formula  symmetry  method  remark  magnetic moment [μB/atom]
tetragonal MgBe₃S₄  I4̄2m  HSE  -  0.00
orthorhombic TiMoAl₂Si₂  F222  r²SCAN  -  0.00
triclinic Na₂ZnB₂O₅  P1̄  r²SCAN  -  0.00
orthorhombic Ta₃Ru₅  Pbam  r²SCAN  -  0.00
cubic In  Pm3̄n  r²SCAN+rVV10  -  0.00
CuMg8Ni15O24  Cmm2  r²SCAN+U  the magnetic order is undecided  0.02
Hg4Zr8N7  P-3m1  r²SCAN  -  0.00
monoclinic NbB₃  C2/c  r²SCAN  -  0.00
tetragonal WCo₄GeB₂  I4/mcm  r²SCAN  -  0.00
perovskite CdTiO₃  Pnma  r²SCAN+U  -  0.00
CuMg2AlTe4  I-42m  r²SCAN+rVV10  -  0.00
orthorhombic CuGeO3  Pmma  r²SCAN+U+rVV10  -  0.00